Q: What does transition-state theory on r2SCAN+rVV10 give for the reaction [C4H9S]* + TaCl5 → Cl* + [C4H9S]TaCl4* at a full inhibitor layer of butanethiol (bound by BuSH → C4H9S* + ½ H2; 5.9 per nm²), less one molecule per cell, on bare Mo(110) surface (1.54 nm² slab cell, gas phase at 10 Pa) (remark: not checked against measurements; from a constrained structure, not a true saddle; other bonds change too; the adsorbed precursor is ionized, so this holds only at about one per cell; the separated products may be too high; the top may be a constrained point on the way into the layer; with estimated vibrations)?
A: The log10 of the site-normalised net rate (s⁻¹) at 250 °C, parallel reactions not considered is -5.4, the log10 of the site-normalised net rate (s⁻¹) at 400 °C, parallel reactions not considered is -4.3 and the log10 of the site-normalised net rate (s⁻¹) at 550 °C, parallel reactions not considered is -3.5.

Task: estimate the scalar-relativistic r2SCAN result for an isolated neutral Ge–Zr atom pair (state: lowest found, ratio: interaction energy / unscreened nuclear repulsion energy) (remark: not checked against measurements; r2SCAN's free Zr atom has a configuration that isn't the lowest in CCSD(T)).
Answer: Coulomb screening function at an internuclear distance of 1.6 Å 0.000883, Coulomb screening function at an internuclear distance of 1.8 Å 0.000239, Coulomb screening function at an internuclear distance of 2 Å -0.000101 and Coulomb screening function at an internuclear distance of 2.2 Å -0.000253